Compound	Case	Theory	Remark	Result
disordered RuO2 layer on Ru(0001), with 3.8 OH per nm² (a model of ruthenium's native oxide) versus amorphous SiO2 with 4.1 OH per nm²	initial uptake of HfCl4 after the inhibitor bis(dimethylamino)dimethylsilane (100 Pa; a full layer wherever it stays), precursor at 10 Pa	transition-state theory on rev-vdW-DF2//r²SCAN+rVV10 (no better than guessing on published processes)	this method missed its lab check on sticking probabilities; first steps on ideal surfaces, not a film's selectivity; one patch of a glass that a learned potential made; the limits are for a further step that takes 1 s or no time; the slab has a lower form; this approach missed its lab check on selectivity; uptake on SiO2 is rough; uptake on oxidised Ru is rough	lower bound of log10 of the oxidized-Ru-to-SiO₂ uptake-rate ratio at 150 °C -1.7; lower bound of log10 of the oxidized-Ru-to-SiO₂ uptake-rate ratio at 250 °C -4.0; upper end of the estimated range of log10 of the oxidized Ru to SiO₂ uptake rate ratio at 150 °C 1.6; upper end of the estimated range of log10 of the oxidized Ru to SiO₂ uptake rate ratio at 250 °C 2.2
Cu at the Σ7(321)[1̄11] symmetric tilt GB in fcc Rh	substituting for Rh, 1.23 solute atoms per nm²	r²SCAN + Landauer transport	this method missed its lab check on pure metals' clean boundaries; may not be converged	RA_doped − RA_clean -0.015 fΩ m²; resistance–area product (RA) 0.488 fΩ m²; electron reflection coefficient R (mean) 53.0 %; Landauer–Büttiker conductance per unit area 1.086 ×10¹⁵ S/m²
bare TiN(100) against amorphous SiO₂ terminated by 4.1 OH per nm²	initial uptake of tricarbonyl(cycloheptatriene)molybdenum after the inhibitor acetic acid (100 Pa; a layer with a one-molecule gap in each cell wherever it stays), precursor at 10 Pa	transition-state theory on r²SCAN+rVV10 (no better than guessing on published processes)	this method missed its lab check on sticking probabilities; first steps on ideal surfaces, not a film's selectivity; one patch of a glass that a learned potential made; the limits are for a further step that takes 1 s or no time; the slab has a lower form; this approach missed its lab check on selectivity; uptake on SiO2 may be too high; uptake on TiN(100) is rough	lower bound on log10 of the TiN(100):SiO₂ uptake-rate ratio at 150 °C -5.3; lower bound on log10 of the TiN(100):SiO₂ uptake-rate ratio at 250 °C -6.8; log10 of the TiN(100)/SiO₂ uptake rate ratio, upper limit, at 150 °C 9.9; log10 of the TiN(100)/SiO₂ uptake rate ratio, upper limit, at 250 °C 8.6
bare, unpassivated amorphous InGaZnO₄	N atom (in C8H24N4Ta; bonded to 2 C and Ta; N-C 1.45 to 1.46 Å, N-Ta 2.00 Å; one of 2 alike) of the adsorbed product of the step Ta(NMe2)5 → Ta(NMe2)4* + NMe2*, coverage 0.86 per nm²	r²SCAN on r²SCAN+rVV10 geometries	one small patch, and a learned potential made the glass; the product may have lower forms	Bader effective charge of nitrogen in the ground state -1.24 e; final-state Bader charge of N, including the core-hole charge -1.17 e; screening electrons gained by the adsorbate with the core hole (Bader count, which overstates charge transfer) 0.18; spread of the N 1s initial-state shifts across like atoms (highest minus lowest) 0.22 eV
amorphous SiO₂ with a surface Si-CH₃ density of 4.1 nm⁻²	Hf atom (bonded to 4 O, and to O of the surface) of intact adsorbed Hf(OMe)4, coverage 0.69 per nm²	HSE06 ΔSCF on r²SCAN+rVV10 geometries	not checked against measurements; one small patch, and a learned potential made the glass; less sure for a transition metal in a compound	core-level Hf 4f7/2 binding-energy shift (relative to Hf bonded to 4 O in gaseous Hf(OMe)4) -0.05 eV
*AlCl₂ → *AlCl + *Cl on RuAl(100) (Al-terminated)	-	r²SCAN+rVV10//rev-vdW-DF2	this method puts whole depositions too far uphill	ΔEr (each adsorbed species calculated separately) 0.47 eV
O vacancy near the interface of SiO2 on Si(001) under 1.5% biaxial tension	2.7 Å into the amorphous SiO2 from interface 1, at a site bonded to 2 Si	HISS	one site in one model; one charge is only metastable; the same calculation in HSE06 missed its lab check	defect level (+1/0) above EV of silicon -3.02 eV
reaction Si2Cl6* → SiCl2SiCl3* + Cl* on Si-terminated CoSi2(111) precovered with 2.0 Co(Cp) per nm²	1.49 nm² cell	optB88-vdW//rev-vdW-DF2	not checked against measurements	ΔEr (each adsorbed species calculated separately) -1.56 eV
bare Ru(0001)	HfCl4 adsorbed on a full inhibitor layer of N,N-dimethylaniline (bound by PhNMe2 → C8H10N* + ½ H2; 1.9 per nm²), 1.57 nm² cell, gas at 10 Pa	transition-state theory on optB88-vdW//r²SCAN+rVV10	not checked against measurements; with estimated vibrations	log10(θ) at adsorption-desorption equilibrium for the intact molecule, 250 °C, reactions ignored -6.8
one hydrogen atom introduced into the amorphous Ti₃₇Al₂₇C₃₆ structure	mean over cells, no tunneling	PBEsol + harmonic transition-state theory on rescaled r²SCAN geometries and vibrations	not checked against measurements; for H in metallic glasses such barriers are mostly above the measured ones; a learned potential made the glass; may be off by several orders of magnitude	diffusion coefficient at 25 °C as log₁₀(D/(m²/s)) -22.0; diffusion coefficient at 100 °C as log₁₀(D/(m²/s)) -18.8; diffusion coefficient at 400 °C as log₁₀(D/(m²/s)) -13.2
gas-phase dissociative ionization e⁻ + InCl(NMe2) → InCl + NMe2⁺ + 2 e⁻	-	PBE0-D3(BJ)//ωB97X-D3(BJ)	not checked against measurements; a ground state's spin is unsure; the ion is taken intact, though it has a lower isomer	thermodynamic energy threshold E_thr at 0 K 9.21 eV
gaseous Ge(OH)(dmamp)	name: (1-dimethylamino-2-methyl-2-propoxo)(hydroxo)germanium	ωB97M-V//ωB97X-D3(BJ)	not checked against measurements; the ion is at best metastable	VDE of the anion after isomerisation 0.54 eV
amorphous HfO2 with 6.7 OH per nm²	reaction O-H* + Hf(OtBu)4 → O-Hf(OtBu)3* + tBuOH (Hf(OtBu)4 = tetrakis(tert-butoxo)hafnium) at a full inhibitor layer of acetylacetone (enol) (bound by Hacac + OH* → C5H7O2* + H2O; 3.3 per nm²), less one molecule per cell,, 1.19 nm² cell	rev-vdW-DF2//r²SCAN+rVV10	not checked against measurements; a surface atom is drawn up, over an unknown barrier; an unconfirmed saddle; one patch of a glass that a learned potential made	transition-state energy relative to the separated reactants 1.22 eV; shift of the transition-state energy by the inhibitor, inhibited less uninhibited surface, each at its best site 2.72 eV
m-ZrO₂	F dopant on an O site paired with an O vacancy, charge +1, on the O site with 4 Zr at 2.15 to 2.27 Å and the O site with 3 Zr at 2.05 to 2.16 Å	r2SCAN	-	Bader effective charge of an individual Zr atom at a distance of 1.6 Å from the defect center 2.32 e; q_Bader(O) for one atom 2.4 Å from the defect center (lower of 2 distinct values at this distance) -1.37 e; Bader charge of one O atom 2.4 Å from the defect center (higher value of the 2 types at that distance) -1.31 e; Bader effective charge of an individual O atom at a distance of 2.5 Å from the defect center -1.31 e; Bader effective charge of an individual Zr atom at a distance of 2.7 Å from the defect center 2.52 e; Bader effective charge of an individual Zr atom at a distance of 2.9 Å from the defect center 2.68 e
gaseous TaMe	name: methyltantalum	r²SCAN-D4//ωB97X-D3(BJ)	not checked against measurements	vertical IP 6.61 eV; adiabatic ionization energy 6.58 eV; vertical electron affinity 0.70 eV; electron affinity E(optimized neutral) − E(optimized anion) 0.75 eV; first VDE of the corresponding monoanion 0.83 eV
the reaction BBB* → B2* + B* on Si-terminated PtSi(011) (axes b < a < c)	-	harmonic transition-state theory on RPBE//rev-vdW-DF2	the surface itself rearranges; a lower minimum than the products' lies just after the saddle	log₁₀(k_−1/s⁻¹), reverse step, per site with θ = 1 for each reacting adsorbate, T = 300 °C 11.8
clean W(110) surface	reaction Mo(C6H6)2 → C12H11Mo* + H* (by C-H scission) at a full inhibitor layer of aniline (bound by aniline → C6H6N* + ½ H2; 2.0 per nm²), 1.48 nm² cell, gas at 10 Pa	transition-state theory on rev-vdW-DF2//r²SCAN+rVV10	not checked against measurements; a spectator ligand has slipped on or left its metal; a structure isn't fully relaxed; an unconfirmed saddle; other bonds change too; with estimated vibrations	log10 of the reactive uptake coefficient at 250 °C -8.0
Ga₂O₃ (amorphous)	O atom (bonded to 2 Ga; 1.97 Å from the defect) at interstitial H (charge +1; as a hydroxyl; nearest metals Ga at 2.4 Å, Ga at 2.5 Å, Ga at 2.8 Å, Ga at 3.3 Å and Ga at 3.3 Å)	LAK on r²SCAN geometries	such values missed their lab check; a learned potential made the glass; includes a lasting rearrangement of the glass	¹⁷O quadrupole coupling C_Q (eQV_zz/h) -6.37 MHz
CH₃I on the silicon-terminated (021) surface of C49-phase TiSi₂ (lattice parameters a < c < b)	-	detailed balance with unit sticking on rev-vdW-DF2	this method missed its lab check on binding energies	log10 k_des(200 °C) in s⁻¹ 10.0; log10 k_des(300 °C) in s⁻¹ 10.8; log10 k_des(400 °C) in s⁻¹ 11.4
amorphous Al2O3 with 7.2 OH per nm²	iodoethane adsorbed, 1.11 nm² cell, gas at 10 Pa	transition-state theory on HSE06-D3(BJ)//r²SCAN+rVV10	not checked against measurements; one patch of a glass that a learned potential made; the slab has a lower form	log10(θ) at adsorption-desorption equilibrium for the intact molecule, 250 °C, reactions ignored -5.8
3C-SiC (space group F-43m) doped with 1.5×10²¹ cm⁻³ N occupying 3.12% of the C sites	periodic array of neutral dopants, at the undoped r2SCAN lattice, no spin-orbit coupling	HSE06 on r²SCAN geometries	not checked against measurements	doped-to-undoped band velocity ratio at the Fermi surface, corrected for supercell band folding 1.01; Fermi-surface spectral weight of the unfolded band 93 %; N-derived fraction of the band at the Fermi level EF 2.4 %; replaced-atom character of the undoped band at the Fermi surface 0.9 %
4H-SiC	C antisite on the Si site paired with an interstitial H atom, 4H polytype, charge +1, on the Si site with 4 C at 1.88 to 1.89 Å, atom: C with 1 H at 1.09 Å and 3 Si at 1.85 to 1.86 Å, 1.1 Å from the defect	PBEsol ΔSCF on r²SCAN geometries	such values missed their lab check; it made C-H's shift too negative	C 1s BE shift referenced to the same crystallographic site in the pristine host 0.08 eV; C 1s core-level shift with respect to the site-averaged pristine bulk value 0.06 eV
GaF3(01-12) at its fivefold site	reaction Ga(NH3)* + NH3(g) → Ga(NH3)2* at a top Ga atom (originally bonded to 5 F), 2.01 nm² cell	rev-vdW-DF2//r²SCAN+rVV10	not checked against measurements; a state may be metastable	reaction energy of the ligand's uptake -0.31 eV
an O vacancy near the interface of amorphous HfO2 on amorphous SiO2	0.8 Å into the amorphous SiO2 from interface 1, total charge +2, reaction: H in the O vacancy + H on a nearby anion → the vacancy + H2	HISS + transition-state theory with a kT/h prefactor	one path at one site in one model; an end point may not be fully relaxed; may include a change elsewhere in the stack; more than one step, with one saddle converged; the products have a lower arrangement; not checked against measurements	common logarithm of the zero-point-corrected back-reaction rate in s⁻¹ at 125 °C -1.5; common logarithm of the zero-point-corrected back-reaction rate in s⁻¹ at 400 °C 4.6
surface reaction CH₂CHCHO(ads) + O(ads) → CHCHCHO(ads) + OH(ads) on Cu(111)	-	rev-vdW-DF2	-	r(C···H) of the scissile bond in the transition structure 1.44 Å; H···O distance in the TS geometry (bond making) 1.25 Å; imaginary frequency of the transition state (magnitude, rigid slab) 1547 cm^-1; net adsorbate charge at the transition state from Bader analysis -1.34 e; zero-point energy contribution to the forward activation barrier -0.16 eV
FE KNbO₃ (tetragonal, P4mm, (001) orientation) contacted on both sides by TiN(001) electrodes shorted together	17 cation planes thick, ending in NbO2, rock-salt TiN strained to fit the film, abrupt single-domain model	r²SCAN+rVV10	not checked against measurements; the electrode is strained by up to 6.0%; carriers spilled into the film in r2SCAN+rVV10, so barriers and fields reflect a pinned band edge, not the interface	zero-field out-of-plane polarisation of the structure at the centre of the film 32.5 μC/cm²
gaseous Rh(CO)(NO)	name: carbonyl(nitrosyl)rhodium	ωB97X-D3(BJ)	-	Hirshfeld charge of the rhodium atom 0.20 e; carbonyl ligand Hirshfeld charge q(CO) -0.09 e; Hirshfeld charge on the nitrosyl ligand -0.11 e
the aqueous conversion of [Al(HP2O7)(OH)(H2O)3]⁻ (octahedral, singlet, ligand bound by 2 phosphoryl O, protonated at phosphoryl O) to [Al(H2P2O7)(OH)2(H2O)2]⁻ (octahedral, singlet, ligand bound by 2 phosphoryl O, protonated at phosphoryl O ×2)	balanced by liquid water; ligand, in any protonation state: pyrophosphate	r²SCAN-D4/SMD//B3LYP-D4 with no outer waters	not checked against measurements	ΔG° at 25 °C 3.7 kJ/mol
amorphous In-Ga oxide (In:Ga = 3:1)	O atom (bonded to 4 In; 3.31 Å from the defect) at interstitial H (charge -1; as a hydroxyl; nearest metals In at 2.6 Å, In at 2.6 Å, In at 3.2 Å, Ga at 3.2 Å and In at 3.3 Å)	HSE06 on r²SCAN geometries	such values missed their lab check; a learned potential made the glass; it may ionize in a larger cell; metals trap two of the electrons, and in HSE06 such forms are almost never as stable as charge +1	¹⁷O quadrupole coupling C_Q (eQV_zz/h) 2.54 MHz
SnO₂ (P42/mnm) doped on the Sn site at an atomic ratio Ta/(Ta + Sn) = 2.08% (5.7×10²⁰ cm⁻³)	periodic array of neutral dopants, at the undoped r2SCAN lattice, no spin-orbit coupling	r2SCAN	the same calculation in HSE06 missed its lab check	m_opt,∥c (undoped host, RBA, matched electron concentration) 0.303 m_e; m*_opt ⊥ c (undoped host, rigid bands, same n) 0.369 m_e
Si(001)-(2×1):H at an in-plane strain of +1.5%	reaction Si2H6(g) + H* → SiH3* + SiH4(g) (exchange with a surface group; the molecule's Si atom gives one of its own H atoms to the leaving group, and takes the surface's) at a surface Si atom, 2.44 nm² cell	r²SCAN+rVV10	-	zero-point energy correction to the activation energy from the adsorbed state -0.04 eV; ΔE_ZPE of the TS with respect to the separated reactants 0.00 eV; change in zero-point energy on adsorption, before reaction 0.04 eV; difference in zero-point energy between the separated products and the separated reactants (products minus reactants) -0.01 eV
ZnO (P63mc) with Mo on 2.08% of the Zn sites (8.8×10²⁰ cm⁻³)	periodic array of neutral dopants, at the undoped r2SCAN lattice, no spin-orbit coupling	LAK on r²SCAN geometries	not checked against measurements	Fermi level position above the CBM (pristine host, same electron density, compensating jellium) 1.442 eV